Computed values

With rev-vdW-DF2//r2SCAN+rVV10, we obtain for the reaction SiH2Cl2(g) → SiHCl2* + H* (dissociative adsorption) at the two atoms of one dimer (bare Si and bare Si) on clean Si(001)-2×1 at an in-plane strain of −3.0% (surface cell area 2.22 nm²) (remark: not checked against measurements) a reactant adsorption energy (negative if bound) of -0.46 eV and a ΔE$_{rxn}$ from the separated reactants to the product of -2.13 eV.
With RPBE//r2SCAN+rVV10, we obtain for the reaction SiH2Cl2(g) → SiH2Cl* + Cl* (dissociative adsorption; the two halves go to facing atoms of two dimer rows) at whichever two nearby dimer atoms give the lowest path (bare Ge and bare Ge) on clean Si(001)-2x1, Ge top layer (surface cell area 2.36 nm²) (remark: not checked against measurements) a reactant adsorption energy (negative if bound) of 0.16 eV, a ΔE$_{rxn}$ from the separated reactants to the product of -0.28 eV and a product energy referenced to the separated reactants, at the energetically preferred site found of -0.71 eV.
Calculations on the reaction N-H* + SiPh(OMe)3 → N-SiPh(OMe)2* + MeOH (first ligand exchange) on β-Si$_3$N$_4$ (0001) surface with NH$_2$ and NH densities of 6.0 and 6.0 nm⁻², respectively (surface cell area 1.50 nm²) with rev-vdW-DF2//r2SCAN+rVV10 (remark: not checked against measurements) yield a reactant adsorption energy (negative if bound) of -0.66 eV, an E(separated products) − E(separated reactants) of -0.11 eV, a best-site reaction energy including product desorption, from separated reactants to separated products (best of the sites found) of -0.16 eV, an energy of reaction from isolated reactants to adsorbed products, before any product desorbs of -0.52 eV and an E$_{des}$ of the gaseous product of 0.42 eV.
With r2SCAN+rVV10, we obtain for the ligand transfer F* + SiHCl(CH3)2 → Cl* + SiHF(CH3)2, which hands Cl to a top Al atom (originally bonded to 3 O and 3 F) on (0001) surface of fluorinated α-Al$_2$O$_3$, 15.3 F atoms/nm² (surface unit cell of 1.37 nm²) (remark: not checked against measurements) a reactant adsorption energy before reaction (negative means binding) of -0.28 eV and an energy of the separated products relative to the separated reactants, in the most stable surface configuration found of 0.76 eV.
Calculations on the etch step (*O)3Si(OH) + H3PO4(g) → (*O)2Si(OH)(OPO(OH)2) + *OH (H3PO4 breaking the Si-O back bond) on (101)-oriented α-cristobalite SiO$_2$ with 4.9 single surface silanol groups per square nanometer (1.63 nm² supercell) with HSE06-D3(BJ)//r2SCAN+rVV10 (remark: not checked against measurements) yield an E$_{ads}$ of the reactant (negative if bound) of -1.35 eV, a reaction energy ΔE$_r$ (product relative to isolated reactants) of -0.11 eV and a net energy change from non-interacting reactants to product at the preferred site among those tested of -0.80 eV.
With HSE06-D3(BJ)//r2SCAN+rVV10, we obtain for the ligand transfer Cl* + Sn(acac)2 → acac* + SnCl(acac), which hands acac to a top Hf atom (originally bonded to 4 O and 3 Cl) on chlorinated monoclinic HfO$_2$($\bar{1}$11) surface at a Cl coverage of 9.2 nm⁻² (surface unit cell of 1.31 nm²) (remark: not checked against measurements; includes the strain of a crowded layer) a reactant adsorption energy before reaction (negative means binding) of -0.95 eV.
Calculations on the reaction SiH3(g) + H* → SiH4(g) (abstraction by a radical) at a surface Si atom on H-covered 4H-SiC(11-20) (1.07 nm² cell) with ωB97M-V//r2SCAN+rVV10 (remark: not checked against measurements) yield a reactant adsorption energy (negative if bound) of -0.20 eV, an E(separated products) − E(separated reactants) of -0.02 eV, an energy of reaction from isolated reactants to adsorbed products, before any product desorbs of -0.25 eV and an E$_{des}$ of the gaseous product of 0.22 eV.
With rev-vdW-DF2//r2SCAN+rVV10, we obtain for the reaction Ge2H6(g) + H* → GeH3* + GeH4(g) (exchange with a surface group; the molecule's Ge atom gives one of its own H atoms to the leaving group, and takes the surface's) at a surface Ge atom on H-covered Ge(001)-2×1 (2.56 nm² cell) (remark: not checked against measurements) a reactant adsorption energy (negative if bound) of -0.33 eV, an E(separated products) − E(separated reactants) of -0.30 eV, an energy of reaction from isolated reactants to adsorbed products, before any product desorbs of -0.50 eV and an E$_{des}$ of the gaseous product of 0.20 eV.
With r2SCAN+rVV10, we obtain for the etch step *AsH + HCl(g) → Cl (on 2 Ga) + *AsH-H (HCl splitting its H-Cl bond) on GaAs(100)-(2×2), ending in As dimers with one H each (surface unit cell of 1.28 nm²) (remark: not checked against measurements) a reactant adsorption energy before reaction (negative means binding) of -0.33 eV and a ΔE from the separated reactants to the product of -0.68 eV.
With RPBE//r2SCAN+rVV10, we obtain for the reaction AlCl3(g) → AlCl2* + Cl* (dissociative adsorption; AlCl2 goes to the Ga adatom and Cl to the Ga rest atom) at an adatom and the nearest rest atom (bare Ga and bare Ga) on clean (2×2)-reconstructed GaN(0001) with gallium adatoms (surface cell area 1.05 nm²) (remark: not checked against measurements) a reactant adsorption energy (negative if bound) of -1.24 eV.